Computed values

α-Al2O3 (space group R-3c), N(O)–C(O) pair, charge +2, spin 1/2, about C1 symmetry, nucleus: Al with 4 O at 1.78 to 2.06 Å, 1 N at 1.97 Å and 1 C at 2.14 Å, 2.14 Å from the atom with the most spin by PBEsol on HSE06 geometries (remark: the isotropic part lacks core polarization) => isotropic ²⁷Al hyperfine coupling a 5.89 MHz, axial ²⁷Al hyperfine coupling b (A∥ = a + 2b) 4.16 MHz
wurtzite AlN (space group P63mc), vacancy of N, charge -2, spin 1/2, about Cs symmetry, nucleus: Al with 3 N at 1.93 to 1.96 Å, 2.74 Å from the atom with the most spin by DD-PBE0 on HSE06 geometries (remark: rough, as it's sensitive to the k-mesh; the isotropic part lacks core polarization) => isotropic ²⁷Al hyperfine coupling a 32.1 MHz, axial ²⁷Al hyperfine coupling b (A∥ = a + 2b) -4.70 MHz